At the r2SCAN+rVV10 level, polar orthorhombic (Pca21) HfO2 with Gd on 6.25% of the cation sites and compensating vacancies on 1.56% of the O sites ((111) film at -2% biaxial strain, one quasi-random Hf30Gd2O63 cell, uniform polarization reversal through the tetragonal structure) (remark: this method missed its lab check; real films switch at far lower fields) shows an intrinsic coercive field from the path's steepest slope (forward) of 8.2 MV/cm and an intrinsic coercive field from the path's steepest slope (backward) of 9.8 MV/cm.

At the LDA level, Al-doped polar orthorhombic Hf0.75Zr0.25O2 (Pca2₁) with Al on 6.25% of cation sites and charge-compensating vacancies on 1.56% of O sites (at zero stress, one Hf23Zr7Al2O63 SQS realization, spatially uniform switching, roles of polar and spacer layers exchanged) (remark: the same calculation in r2SCAN+rVV10 missed its lab check; real films switch at far lower fields) shows an intrinsic coercive field from the path's steepest slope (forward) of 9.3 MV/cm and an intrinsic coercive field from the path's steepest slope (backward) of 6.9 MV/cm.

According to r2SCAN+rVV10, Sr-doped polar orthorhombic Hf0.5Zr0.5O2 (Pca2₁) with Sr on 3.12% of cation sites and charge-compensating vacancies on 1.56% of O sites (+2% biaxially strained (001) film, disorder represented by a single Zr16Hf15SrO63 SQS, concerted polarization flip along the tetragonal pathway) (remark: this method missed its lab check; the tetragonal structure is no minimum here, so the path may pass by others; real films switch at far lower fields) has an intrinsic coercive field from the path's steepest slope (forward) of 10.3 MV/cm and an intrinsic coercive field from the path's steepest slope (backward) of 7.1 MV/cm.

At the PBEsol level, polar orthorhombic HfO2 (space group 29) with a cation-site Ce fraction of 6.25% ((001) film with ε_xx = ε_yy = +3% in the film plane, one Hf30Ce2O64 SQS supercell, homogeneous reversal, former spacer layers carrying the polarization afterwards and former polar layers acting as spacers) (remark: the same calculation in r2SCAN+rVV10 missed its lab check; real films switch at far lower fields) shows an intrinsic coercive field from the path's steepest slope (forward) of 26.7 MV/cm and an intrinsic coercive field from the path's steepest slope (backward) of 28.8 MV/cm.

According to PBEsol, wurtzite ZnS alloyed with Ca at 4.17% of the cation sites (stress-free, single Zn46Ca2S48 special quasirandom structure, collective polarization reversal through the hexagonal-BN-like intermediate) (remark: the same calculation in r2SCAN+rVV10 missed its lab check; real films switch at far lower fields) has an intrinsic coercive field from the path's steepest slope (forward) of 33.5 MV/cm and an intrinsic coercive field from the path's steepest slope (backward) of 33.0 MV/cm.

According to PBEsol, wurtzite GaN with In on 8.33% of the cation sites ((0001) film at +1% biaxial strain, one quasi-random Ga44In4N48 cell, uniform polarization reversal through the layered hexagonal structure) (remark: the same calculation in r2SCAN+rVV10 missed its lab check; real films switch at far lower fields) has an intrinsic coercive field from the path's steepest slope (forward) of 39.8 MV/cm and an intrinsic coercive field from the path's steepest slope (backward) of 39.8 MV/cm.

At the r2SCAN level, Be-doped polar orthorhombic Hf0.5Zr0.5O2 (Pca2₁) with Be on 3.12% of cation sites and charge-compensating vacancies on 1.56% of O sites (0% biaxially strained (111) film, disorder represented by a single Zr16Hf15BeO63 SQS, concerted polarization flip along the tetragonal pathway) (remark: the same calculation in r2SCAN+rVV10 missed its lab check; the tetragonal structure is distorted; real films switch at far lower fields) shows an intrinsic coercive field from the path's steepest slope (forward) of 12.8 MV/cm and an intrinsic coercive field from the path's steepest slope (backward) of 9.6 MV/cm.

At the r2SCAN level, polar orthorhombic Hf0.5Zr0.5O2 (space group 29) with a cation-site Sn fraction of 6.25% ((111) epitaxial film, biaxial strain of +2%, alloy modelled by one Hf15Zr15Sn2O64 SQS, spatially uniform switching by oxygen transit through the metal planes, via Pbcm) (remark: the same calculation in r2SCAN+rVV10 missed its lab check; real films switch at far lower fields) shows an intrinsic coercive field from the path's steepest slope (forward) of 16.0 MV/cm and an intrinsic coercive field from the path's steepest slope (backward) of 16.7 MV/cm.

At the LDA level, wurtzite-type AlN with magnesium substituted on 8.33% and tin on 8.33% of the cation sites (stress-free, single Al40Mg4Sn4N48 special quasirandom structure, collective polarization reversal through the hexagonal-BN-like intermediate) (remark: the same calculation in r2SCAN+rVV10 missed its lab check; real films switch at far lower fields) shows an intrinsic coercive field from the path's steepest slope (forward) of 24.7 MV/cm and an intrinsic coercive field from the path's steepest slope (backward) of 23.8 MV/cm.

At the LDA level, the polar o-phase of ZrO2 (Pca2₁) ((101)-oriented film under -1% epitaxial (biaxial) strain, coherent switching by the shift-across (SA) path through Pbcm) (remark: the same calculation in r2SCAN+rVV10 missed its lab check; real films switch at far lower fields) shows an intrinsic coercive field from the path's steepest slope (forward) of 13.8 MV/cm and an intrinsic coercive field from the path's steepest slope (backward) of 13.8 MV/cm.

According to LDA, polar orthorhombic (Pca21) HfO2 with Mg on 6.25% of the cation sites and W on 6.25% of the cation sites (stress-free, one quasi-random Hf28Mg2W2O64 cell, uniform polarization reversal through the tetragonal structure) (remark: the same calculation in r2SCAN+rVV10 missed its lab check; the tetragonal structure is distorted; real films switch at far lower fields) has an intrinsic coercive field from the path's steepest slope (forward) of 17.0 MV/cm and an intrinsic coercive field from the path's steepest slope (backward) of 14.1 MV/cm.

At the PBEsol level, wurtzite-type AlN with magnesium substituted on 16.7% and hafnium on 16.7% of the cation sites ((0001) film, +1% biaxial strain, Al32Mg8Hf8N48 SQS cell, homogeneous polarization switching via the h-BN-like structure) (remark: the same calculation in r2SCAN+rVV10 missed its lab check; real films switch at far lower fields) shows an intrinsic coercive field from the path's steepest slope (forward) of 17.1 MV/cm and an intrinsic coercive field from the path's steepest slope (backward) of 16.6 MV/cm.

At the r2SCAN level, In-doped polar orthorhombic ZrO2 (Pca2₁) with In on 6.25% of cation sites and charge-compensating vacancies on 1.56% of O sites ((111) film with ε_xx = ε_yy = +2% in the film plane, one Zr30In2O63 SQS supercell, homogeneous reversal, former spacer layers carrying the polarization afterwards and former polar layers acting as spacers) (remark: the same calculation in r2SCAN+rVV10 missed its lab check; real films switch at far lower fields) shows an intrinsic coercive field from the path's steepest slope (forward) of 5.2 MV/cm and an intrinsic coercive field from the path's steepest slope (backward) of 6.0 MV/cm.

At the PBEsol level, polar orthorhombic HfO2 (space group 29) with a cation-site Ti fraction of 6.25% (-2% biaxially strained (111) film, disorder represented by a single Hf30Ti2O64 SQS, concerted polarization flip along the tetragonal pathway) (remark: the same calculation in r2SCAN+rVV10 missed its lab check; real films switch at far lower fields) shows an intrinsic coercive field from the path's steepest slope (forward) of 12.4 MV/cm and an intrinsic coercive field from the path's steepest slope (backward) of 11.2 MV/cm.

At the r2SCAN+rVV10 level, AlN (wurtzite, overall cation-site occupancy: Mg 12.5%, Hf 12.5%, adjacent basal planes filled with dopants in turn) (unstressed, Al36Mg6Hf6N48 simulation cell, collective (uniform) polarization switching through a layered hexagonal intermediate structure) (remark: this method missed its lab check; real films switch at far lower fields) shows an intrinsic coercive field from the path's steepest slope (forward) of 26.1 MV/cm and an intrinsic coercive field from the path's steepest slope (backward) of 26.1 MV/cm.

At the PBEsol level, polar orthorhombic (Pca21) ZrO2 with Se on 1.56% of the anion sites (stress-free, Zr32O63Se cell, uniform polarization reversal with oxygen crossing the cation planes, through Pbcm) (remark: the same calculation in r2SCAN+rVV10 missed its lab check; real films switch at far lower fields) shows an intrinsic coercive field from the path's steepest slope (forward) of 12.5 MV/cm and an intrinsic coercive field from the path's steepest slope (backward) of 12.5 MV/cm.

At the PBEsol level, In-doped polar orthorhombic HfO2 (Pca2₁) with In on 6.25% of cation sites and charge-compensating vacancies on 1.56% of O sites ((111) film with ε_xx = ε_yy = -2% in the film plane, one Hf30In2O63 SQS supercell, homogeneous reversal, former spacer layers carrying the polarization afterwards and former polar layers acting as spacers) (remark: the same calculation in r2SCAN+rVV10 missed its lab check; real films switch at far lower fields) shows an intrinsic coercive field from the path's steepest slope (forward) of 11.2 MV/cm and an intrinsic coercive field from the path's steepest slope (backward) of 8.7 MV/cm.

According to r2SCAN, polar orthorhombic (Pca21) HfO2 with Y on 6.25% of the cation sites and Ta on 6.25% of the cation sites ((001) film at 0% biaxial strain, one quasi-random Hf28Y2Ta2O64 cell, uniform polarization reversal through the tetragonal structure) (remark: the same calculation in r2SCAN+rVV10 missed its lab check; real films switch at far lower fields) has an intrinsic coercive field from the path's steepest slope (forward) of 15.2 MV/cm and an intrinsic coercive field from the path's steepest slope (backward) of 15.8 MV/cm.

According to PBEsol, wurtzite-type AlN with strontium substituted on 8.33% and tin on 8.33% of the cation sites (stress-free, single Al40Sr4Sn4N48 special quasirandom structure, collective polarization reversal through the hexagonal-BN-like intermediate) (remark: the same calculation in r2SCAN+rVV10 missed its lab check; real films switch at far lower fields) has an intrinsic coercive field from the path's steepest slope (forward) of 28.8 MV/cm and an intrinsic coercive field from the path's steepest slope (backward) of 27.7 MV/cm.

According to r2SCAN, polar orthorhombic (Pca21) Hf0.75Zr0.25O2 with Ca on 6.25% of the cation sites and compensating vacancies on 3.12% of the O sites (stress-free, one quasi-random Hf23Zr7Ca2O62 cell, uniform polarization reversal through the tetragonal structure) (remark: the same calculation in r2SCAN+rVV10 missed its lab check; the tetragonal structure is distorted; real films switch at far lower fields) has an intrinsic coercive field from the path's steepest slope (forward) of 13.6 MV/cm and an intrinsic coercive field from the path's steepest slope (backward) of 9.6 MV/cm.

At the PBEsol level, ZrO2, polar orthorhombic Pca21 structure, O sublattice 1.56% vacant with no charge compensation ((111)-oriented film under -2% in-plane biaxial strain, Zr32O63 cell, homogeneous switching through the tetragonal structure) (remark: the same calculation in r2SCAN+rVV10 missed its lab check; real films switch at far lower fields) shows an intrinsic coercive field from the path's steepest slope (forward) of 8.6 MV/cm and an intrinsic coercive field from the path's steepest slope (backward) of 8.5 MV/cm.

At the LDA level, Be-doped polar orthorhombic ZrO2 (Pca2₁) with Be on 3.12% of cation sites and charge-compensating vacancies on 1.56% of O sites ((111) epitaxial film, biaxial strain of 0%, alloy modelled by one Zr31BeO63 SQS, spatially uniform switching by oxygen transit through the metal planes, via Pbcm) (remark: the same calculation in r2SCAN+rVV10 missed its lab check; real films switch at far lower fields) shows an intrinsic coercive field from the path's steepest slope (forward) of 24.1 MV/cm and an intrinsic coercive field from the path's steepest slope (backward) of 13.9 MV/cm.

At the PBEsol level, Y,V-codoped polar orthorhombic ZrO2 (Pca2₁) with 9.38% Y and 9.38% V on the cation sites (zero external stress, single Zr26Y3V3O64 SQS cell, concerted ferroelectric switching via tetragonal geometry) (remark: the same calculation in r2SCAN+rVV10 missed its lab check; the polar phase is strongly distorted; real films switch at far lower fields) shows an intrinsic coercive field from the path's steepest slope (forward) of 9.5 MV/cm and an intrinsic coercive field from the path's steepest slope (backward) of 8.3 MV/cm.

According to r2SCAN, polar orthorhombic Hf0.5Zr0.5O2 (space group 29) with a cation-site Ti fraction of 12.5% ((001) film with ε_xx = ε_yy = -2% in the film plane, one Hf14Zr14Ti4O64 SQS supercell, homogeneous reversal, former spacer layers carrying the polarization afterwards and former polar layers acting as spacers) (remark: the same calculation in r2SCAN+rVV10 missed its lab check; real films switch at far lower fields) has an intrinsic coercive field from the path's steepest slope (forward) of 14.7 MV/cm and an intrinsic coercive field from the path's steepest slope (backward) of 13.8 MV/cm.

According to r2SCAN+rVV10, polar orthorhombic Hf0.25Zr0.75O2 (space group 29) with a cation-site Ge fraction of 3.12% (zero external stress, single Zr24Hf7GeO64 SQS cell, concerted ferroelectric switching via tetragonal geometry) (remark: this method missed its lab check; real films switch at far lower fields) has an intrinsic coercive field from the path's steepest slope (forward) of 9.8 MV/cm and an intrinsic coercive field from the path's steepest slope (backward) of 9.0 MV/cm.

According to PBEsol, wurtzite-type GaN with calcium substituted on 16.7% and silicon on 16.7% of the cation sites ((0001) film, 0% biaxial strain, Ga32Ca8Si8N48 SQS cell, homogeneous polarization switching via the h-BN-like structure) (remark: the same calculation in r2SCAN+rVV10 missed its lab check; real films switch at far lower fields) has an intrinsic coercive field from the path's steepest slope (forward) of 41.0 MV/cm and an intrinsic coercive field from the path's steepest slope (backward) of 44.4 MV/cm.

According to LDA, wurtzite-type AlN with magnesium substituted on 8.33% and hafnium on 8.33% of the cation sites ((0001) film, +1% biaxial strain, Al40Mg4Hf4N48 SQS cell, homogeneous polarization switching via the h-BN-like structure) (remark: the same calculation in r2SCAN+rVV10 missed its lab check; real films switch at far lower fields) has an intrinsic coercive field from the path's steepest slope (forward) of 22.8 MV/cm and an intrinsic coercive field from the path's steepest slope (backward) of 22.3 MV/cm.

At the r2SCAN level, La,Ta-codoped polar orthorhombic ZrO2 (Pca2₁) with 6.25% La and 6.25% Ta on the cation sites (0% biaxially strained (001) film, disorder represented by a single Zr28La2Ta2O64 SQS, concerted polarization flip along the tetragonal pathway) (remark: the same calculation in r2SCAN+rVV10 missed its lab check; real films switch at far lower fields) shows an intrinsic coercive field from the path's steepest slope (forward) of 9.2 MV/cm and an intrinsic coercive field from the path's steepest slope (backward) of 6.5 MV/cm.

According to LDA, the polar o-phase of Hf0.5Zr0.5O2 (Pca2₁) ((101) epitaxial film, biaxial strain of -2%, alloy modelled by one Hf16Zr16O64 SQS, spatially uniform switching by oxygen transit through the metal planes, via Pbcm) (remark: the same calculation in r2SCAN+rVV10 missed its lab check; real films switch at far lower fields) has an intrinsic coercive field from the path's steepest slope (forward) of 14.5 MV/cm and an intrinsic coercive field from the path's steepest slope (backward) of 14.7 MV/cm.

According to r2SCAN+rVV10, wurtzite-type AlN with magnesium substituted on 16.7% and titanium on 16.7% of the cation sites ((0001) film, +3% biaxial strain, Al32Mg8Ti8N48 SQS cell, homogeneous polarization switching via the h-BN-like structure) (remark: this method missed its lab check; real films switch at far lower fields) has an intrinsic coercive field from the path's steepest slope (forward) of 9.5 MV/cm and an intrinsic coercive field from the path's steepest slope (backward) of 9.1 MV/cm.

According to r2SCAN, Mg,Ta-codoped polar orthorhombic Hf0.5Zr0.5O2 (Pca2₁) with 6.25% Mg and 12.5% Ta on the cation sites (at zero stress, one Hf13Zr13Ta4Mg2O64 SQS realization, spatially uniform switching, roles of polar and spacer layers exchanged) (remark: the same calculation in r2SCAN+rVV10 missed its lab check; another path to the same state is lower; real films switch at far lower fields) has an intrinsic coercive field from the path's steepest slope (forward) of 8.9 MV/cm and an intrinsic coercive field from the path's steepest slope (backward) of 12.9 MV/cm.

According to LDA, wurtzite Al0.67Sc0.33N with Zn on 8.33% of the cation sites and Ti on 8.33% of the cation sites (stress-free, one quasi-random Al24Sc16Ti4Zn4N48 cell, uniform polarization reversal through the layered hexagonal structure) (remark: the same calculation in r2SCAN+rVV10 missed its lab check; real films switch at far lower fields) has an intrinsic coercive field from the path's steepest slope (forward) of 3.0 MV/cm and an intrinsic coercive field from the path's steepest slope (backward) of 1.5 MV/cm.